Calculated properties

Task: estimate the r2SCAN molecular dynamics result for one impact of a neutral 25 eV Cl atom on m-HfO₂(-111) fluorinated to 18.3 F atoms/nm² (perpendicular incidence, path 1.14 Å from F lying 1.0 Å above the top and 1.30 Å from Hf lying 0.5 Å below the top, slab temperature 0 K, at the time of largest force on the projectile) (remark: one trajectory, not a mean).
Answer: force on the incident particle 20.2 eV/Å, distance between the projectile and the nearest Hf atom 1.89 Å, depth of the projectile relative to the highest host atom (positive below, negative above) -0.59 Å and kinetic energy of the projectile 6.96 eV